Computed values

zinc-blende GaAs (F-43m), Te$_{As}$-Zn$_{Ga}$ pair, charge 0, atom: Zn with 3 As at 2.41 Å and 1 Te at 2.68 Å, part of the defect / r2SCAN / Bader charge of Zn (ground state): 0.54 e
zinc-blende ZnS (F-43m), S on Zn's site, charge 0 / r2SCAN / Bader charge of Zn (one atom 3.8 Å from the defect's centre): 0.94 e / Bader charge of Zn (mean over 3 atoms 3.9 Å from the defect's centre): 0.94 e / Bader charge of Zn (one atom 4.1 Å from the defect's centre): 0.94 e / Bader charge of Zn (one atom 4.4 Å from the defect's centre): 0.93 e / Bader charge of Zn (mean over 2 atoms 4.5 Å from the defect's centre): 0.93 e
zinc-blende ZnSe (F-43m), In on Zn's site next to a vacancy of Se, charge -1 / r2SCAN / Bader charge of Zn (one atom 2.8 Å from the defect's centre): 0.64 e / Bader charge of Se (one atom 2.9 Å from the defect's centre): -0.82 e / Bader charge of Zn (mean over 2 atoms 2.9 Å from the defect's centre): 0.46 e / Bader charge of Se (mean over 2 atoms 3.0 Å from the defect's centre): -0.83 e / Bader charge of Se (mean over 2 atoms 4.0 Å from the defect's centre): -0.81 e / Bader charge of Zn (mean over 2 atoms 4.1 Å from the defect's centre): 0.79 e
amorphous SiO$_2$ with 4.1 OH groups/nm², Zn atom (bonded to 3 O of the surface) of the adsorbed product of the step O-H* + O-ZnMe* → (O)2Zn* + CH4 (earlier: ZnMe2 binds at O-H and loses Me as CH4), coverage 0.69 per nm² / r2SCAN on r2SCAN+rVV10 geometries (remark: one small patch, and a learned potential made the glass; the surface is metastable, as it has a lower form; the product may have lower forms) / Bader charge of Zn (ground state): 1.32 e / Bader charge of Zn (with the core hole, counting its charge): 1.95 e / adsorbate's gain of Bader electrons with the core hole (which overstates the charge transfer): 0.37
pristine Si$_{0.5}$Ge$_{0.5}$(100) with buckled dimers in a p(2×2) arrangement, Zn atom (in C2H5Zn; bonded to C, and to Ge of the surface) of reacted ZnEt2 (split into C2H5Zn (on Ge) and C2H5 (on Si)), coverage 0.82 per nm² / r2SCAN on r2SCAN+rVV10 geometries (remark: one random arrangement of the alloy; other products may be lower) / Bader charge of Zn (ground state): 0.55 e / Bader charge of Zn (with the core hole, counting its charge): 0.89 e / adsorbate's gain of Bader electrons with the core hole (which overstates the charge transfer): 0.50